Calculated properties

Q: What does DFT-r2SCAN give for Ag2 Bi2 Ca2 S3 Se3 (Pm, no. 6)?
A: The ⟨d⟩ from the Ca site to its 10 NNs is 3.325 angstrom.